Calculated properties

formula  space group  method  result
dicobalt germanide  Pnma, no. 62  r2SCAN  root-mean-square displacement of cobalt atoms along a at 298 K 0.075 Å; rms displacement of Co along the b axis at 298 K 0.072 Å; rms vibrational amplitude of cobalt in the c direction at 298 K 0.071 Å; root-mean-square displacement of germanium atoms along a at 298 K 0.080 Å; rms displacement of Ge along the b axis at 298 K 0.064 Å; rms vibrational amplitude of germanium in the c direction at 298 K 0.072 Å
LiNiPO4  Cmcm  r2SCAN+U  root-mean-square displacement of phosphorus atoms along a at 298 K 0.058 Å; rms displacement of P along the b axis at 298 K 0.057 Å; rms vibrational amplitude of phosphorus in the c direction at 298 K 0.063 Å; root-mean-square displacement of oxygen atoms along a at 298 K 0.080 Å; rms displacement of O along the b axis at 298 K 0.075 Å; rms vibrational amplitude of oxygen in the c direction at 298 K 0.075 Å
CaZn  Cmcm, no. 63  r2SCAN  root-mean-square displacement of calcium atoms along a at 298 K 0.125 Å; rms displacement of Ca along the b axis at 298 K 0.123 Å; rms vibrational amplitude of calcium in the c direction at 298 K 0.124 Å; root-mean-square displacement of zinc atoms along a at 298 K 0.141 Å; rms displacement of Zn along the b axis at 298 K 0.130 Å; rms vibrational amplitude of zinc in the c direction at 298 K 0.112 Å
Ba₃La₂(CO₃)₅F₂  C2/m, no. 12  r2SCAN  root-mean-square displacement of barium atoms along a at 298 K 0.096 Å; rms displacement of Ba along the b axis at 298 K 0.100 Å; rms vibrational amplitude of barium in the c direction at 298 K 0.092 Å; root-mean-square displacement of lanthanum atoms along a at 298 K 0.076 Å; rms displacement of La along the b axis at 298 K 0.073 Å; rms vibrational amplitude of lanthanum in the c direction at 298 K 0.080 Å
CsLiHgS2  Cmme  r2SCAN+rVV10  root-mean-square displacement of cesium atoms along a at 298 K 0.165 Å; rms displacement of Cs along the b axis at 298 K 0.154 Å; rms vibrational amplitude of cesium in the c direction at 298 K 0.169 Å; root-mean-square displacement of lithium atoms along a at 298 K 0.144 Å; rms displacement of Li along the b axis at 298 K 0.161 Å; rms vibrational amplitude of lithium in the c direction at 298 K 0.150 Å
BaY₂S₄  Pnma, no. 62  r2SCAN+rVV10  root-mean-square displacement of sulfur atoms along a at 298 K 0.093 Å; rms displacement of S along the b axis at 298 K 0.087 Å; rms vibrational amplitude of sulfur in the c direction at 298 K 0.092 Å
Sr2NiTeO6  P21/c  r2SCAN+U  root-mean-square displacement of tellurium atoms along a at 298 K 0.053 Å; rms displacement of Te along the b axis at 298 K 0.053 Å; rms vibrational amplitude of tellurium in the c direction at 298 K 0.054 Å; root-mean-square displacement of oxygen atoms along a at 298 K 0.089 Å; rms displacement of O along the b axis at 298 K 0.096 Å; rms vibrational amplitude of oxygen in the c direction at 298 K 0.091 Å
BaMg2Se3  Immm  r2SCAN+rVV10  root-mean-square displacement of selenium atoms along a at 298 K 0.115 Å; rms displacement of Se along the b axis at 298 K 0.096 Å; rms vibrational amplitude of selenium in the c direction at 298 K 0.097 Å
Cu₂ZnSnSeS₃  P1, no. 1  r2SCAN  root-mean-square displacement of sulfur atoms along a at 298 K 0.097 Å; rms displacement of S along the b axis at 298 K 0.097 Å; rms vibrational amplitude of sulfur in the c direction at 298 K 0.097 Å
η2-CuAl  -  r2SCAN  root-mean-square displacement of copper atoms along a at 298 K 0.082 Å; rms displacement of Cu along the b axis at 298 K 0.076 Å; rms vibrational amplitude of copper in the c direction at 298 K 0.080 Å; root-mean-square displacement of aluminum atoms along a at 298 K 0.086 Å; rms displacement of Al along the b axis at 298 K 0.081 Å; rms vibrational amplitude of aluminum in the c direction at 298 K 0.086 Å
colquiriite-type LiCaCrF₆  -  r2SCAN+U  rms vibrational amplitude of lithium in the c direction at 298 K 0.140 Å; u_rms of Li perpendicular to c at 298 K 0.112 Å; rms vibrational amplitude of calcium in the c direction at 298 K 0.081 Å; u_rms of Ca perpendicular to c at 298 K 0.093 Å; rms vibrational amplitude of chromium in the c direction at 298 K 0.085 Å; u_rms of Cr perpendicular to c at 298 K 0.078 Å
Ag3GeSe2S2  C2  r2SCAN  root-mean-square displacement of selenium atoms along a at 298 K 0.153 Å; rms displacement of Se along the b axis at 298 K 0.146 Å; rms vibrational amplitude of selenium in the c direction at 298 K 0.146 Å; root-mean-square displacement of sulfur atoms along a at 298 K 0.140 Å; rms displacement of S along the b axis at 298 K 0.145 Å; rms vibrational amplitude of sulfur in the c direction at 298 K 0.143 Å
C₂H₆ClCuSe  P2₁/c, no. 14  r2SCAN+rVV10  root-mean-square displacement of hydrogen atoms along a at 298 K 0.263 Å; rms displacement of H along the b axis at 298 K 0.267 Å; rms vibrational amplitude of hydrogen in the c direction at 298 K 0.252 Å; root-mean-square displacement of selenium atoms along a at 298 K 0.160 Å; rms displacement of Se along the b axis at 298 K 0.135 Å; rms vibrational amplitude of selenium in the c direction at 298 K 0.143 Å
Ca₂Ge₃O₈  C2/m, no. 12  r2SCAN  root-mean-square displacement of calcium atoms along a at 298 K 0.069 Å; rms displacement of Ca along the b axis at 298 K 0.073 Å; rms vibrational amplitude of calcium in the c direction at 298 K 0.077 Å; root-mean-square displacement of germanium atoms along a at 298 K 0.067 Å; rms displacement of Ge along the b axis at 298 K 0.060 Å; rms vibrational amplitude of germanium in the c direction at 298 K 0.058 Å
AgGeTeO₆  C2/c, no. 15  r2SCAN  root-mean-square displacement of tellurium atoms along a at 298 K 0.061 Å; rms displacement of Te along the b axis at 298 K 0.058 Å; rms vibrational amplitude of tellurium in the c direction at 298 K 0.074 Å; root-mean-square displacement of oxygen atoms along a at 298 K 0.080 Å; rms displacement of O along the b axis at 298 K 0.079 Å; rms vibrational amplitude of oxygen in the c direction at 298 K 0.088 Å
Sr₃P₂S₈  R3̄c, no. 167  r2SCAN+rVV10  rms vibrational amplitude of strontium in the c direction at 298 K 0.124 Å; u_rms of Sr perpendicular to c at 298 K 0.138 Å; rms vibrational amplitude of phosphorus in the c direction at 298 K 0.115 Å; u_rms of P perpendicular to c at 298 K 0.127 Å; rms vibrational amplitude of sulfur in the c direction at 298 K 0.131 Å; u_rms of S perpendicular to c at 298 K 0.139 Å
yttrium orthosilicate  Pnma, no. 62  r2SCAN  root-mean-square displacement of oxygen atoms along a at 298 K 0.077 Å; rms displacement of O along the b axis at 298 K 0.072 Å; rms vibrational amplitude of oxygen in the c direction at 298 K 0.079 Å
PtSnS  Pca2₁, no. 29  r2SCAN  root-mean-square displacement of platinum atoms along a at 298 K 0.063 Å; rms displacement of Pt along the b axis at 298 K 0.061 Å; rms vibrational amplitude of platinum in the c direction at 298 K 0.064 Å; root-mean-square displacement of tin atoms along a at 298 K 0.068 Å; rms displacement of Sn along the b axis at 298 K 0.069 Å; rms vibrational amplitude of tin in the c direction at 298 K 0.069 Å
K3Ca2RuO6  C2/m  r2SCAN  root-mean-square displacement of potassium atoms along a at 298 K 0.115 Å; rms displacement of K along the b axis at 298 K 0.107 Å; rms vibrational amplitude of potassium in the c direction at 298 K 0.104 Å; root-mean-square displacement of calcium atoms along a at 298 K 0.073 Å; rms displacement of Ca along the b axis at 298 K 0.073 Å; rms vibrational amplitude of calcium in the c direction at 298 K 0.083 Å
Zn₂WO₄  C2/c, no. 15  r2SCAN+U  root-mean-square displacement of zinc atoms along a at 298 K 0.120 Å; rms displacement of Zn along the b axis at 298 K 0.126 Å; rms vibrational amplitude of zinc in the c direction at 298 K 0.123 Å; root-mean-square displacement of tungsten atoms along a at 298 K 0.073 Å; rms displacement of W along the b axis at 298 K 0.066 Å; rms vibrational amplitude of tungsten in the c direction at 298 K 0.060 Å
Li₂Sr₆Cr₂ON₈  P1̄, no. 2  r2SCAN  root-mean-square displacement of nitrogen atoms along a at 298 K 0.093 Å; rms displacement of N along the b axis at 298 K 0.087 Å; rms vibrational amplitude of nitrogen in the c direction at 298 K 0.092 Å
YInSe2  R-3m  r2SCAN+rVV10  rms vibrational amplitude of yttrium in the c direction at 298 K 0.108 Å; u_rms of Y perpendicular to c at 298 K 0.089 Å; rms vibrational amplitude of indium in the c direction at 298 K 0.209 Å; u_rms of In perpendicular to c at 298 K 0.161 Å; rms vibrational amplitude of selenium in the c direction at 298 K 0.105 Å; u_rms of Se perpendicular to c at 298 K 0.100 Å
MnSnSe₄  P2/m, no. 10  r2SCAN+rVV10  root-mean-square displacement of selenium atoms along a at 298 K 0.101 Å; rms displacement of Se along the b axis at 298 K 0.101 Å; rms vibrational amplitude of selenium in the c direction at 298 K 0.127 Å
Sr₄PdO₆  R3̄c, no. 167  r2SCAN  rms vibrational amplitude of strontium in the c direction at 298 K 0.077 Å; u_rms of Sr perpendicular to c at 298 K 0.080 Å; rms vibrational amplitude of palladium in the c direction at 298 K 0.056 Å; u_rms of Pd perpendicular to c at 298 K 0.059 Å; rms vibrational amplitude of oxygen in the c direction at 298 K 0.080 Å; u_rms of O perpendicular to c at 298 K 0.086 Å
CeNF  P4/nmm, no. 129  r2SCAN  rms vibrational amplitude of cerium in the c direction at 298 K 0.061 Å; u_rms of Ce perpendicular to c at 298 K 0.063 Å; rms vibrational amplitude of nitrogen in the c direction at 298 K 0.085 Å; u_rms of N perpendicular to c at 298 K 0.074 Å; rms vibrational amplitude of fluorine in the c direction at 298 K 0.093 Å; u_rms of F perpendicular to c at 298 K 0.107 Å
Sr₂ZnPtO₆  R3̄, no. 148  r2SCAN  rms vibrational amplitude of oxygen in the c direction at 298 K 0.118 Å; u_rms of O perpendicular to c at 298 K 0.106 Å
θ-alumina  C2/m, no. 12  r2SCAN  root-mean-square displacement of aluminum atoms along a at 298 K 0.060 Å; rms displacement of Al along the b axis at 298 K 0.055 Å; rms vibrational amplitude of aluminum in the c direction at 298 K 0.058 Å; root-mean-square displacement of oxygen atoms along a at 298 K 0.065 Å; rms displacement of O along the b axis at 298 K 0.062 Å; rms vibrational amplitude of oxygen in the c direction at 298 K 0.064 Å
Ba2MgBiSb  Cmc21  r2SCAN+rVV10  root-mean-square displacement of barium atoms along a at 298 K 0.113 Å; rms displacement of Ba along the b axis at 298 K 0.126 Å; rms vibrational amplitude of barium in the c direction at 298 K 0.137 Å; root-mean-square displacement of magnesium atoms along a at 298 K 0.110 Å; rms displacement of Mg along the b axis at 298 K 0.127 Å; rms vibrational amplitude of magnesium in the c direction at 298 K 0.136 Å
PbSb2O6  P-31m  r2SCAN  rms vibrational amplitude of lead in the c direction at 298 K 0.095 Å; u_rms of Pb perpendicular to c at 298 K 0.103 Å; rms vibrational amplitude of antimony in the c direction at 298 K 0.082 Å; u_rms of Sb perpendicular to c at 298 K 0.061 Å; rms vibrational amplitude of oxygen in the c direction at 298 K 0.097 Å; u_rms of O perpendicular to c at 298 K 0.087 Å
CuHg₂GaTe₄  I4̄2m, no. 121  r2SCAN+rVV10  rms vibrational amplitude of copper in the c direction at 298 K 0.143 Å; u_rms of Cu perpendicular to c at 298 K 0.144 Å; rms vibrational amplitude of mercury in the c direction at 298 K 0.159 Å; u_rms of Hg perpendicular to c at 298 K 0.173 Å; rms vibrational amplitude of gallium in the c direction at 298 K 0.123 Å; u_rms of Ga perpendicular to c at 298 K 0.123 Å
TaS3  P21/m  r2SCAN+rVV10  root-mean-square displacement of tantalum atoms along a at 298 K 0.076 Å; rms displacement of Ta along the b axis at 298 K 0.063 Å; rms vibrational amplitude of tantalum in the c direction at 298 K 0.072 Å; root-mean-square displacement of sulfur atoms along a at 298 K 0.086 Å; rms displacement of S along the b axis at 298 K 0.075 Å; rms vibrational amplitude of sulfur in the c direction at 298 K 0.089 Å
MgCd₃Te₄  Amm2, no. 38  r2SCAN+rVV10  root-mean-square displacement of magnesium atoms along a at 298 K 0.144 Å; rms displacement of Mg along the b axis at 298 K 0.149 Å; rms vibrational amplitude of magnesium in the c direction at 298 K 0.146 Å; root-mean-square displacement of cadmium atoms along a at 298 K 0.154 Å; rms displacement of Cd along the b axis at 298 K 0.158 Å; rms vibrational amplitude of cadmium in the c direction at 298 K 0.157 Å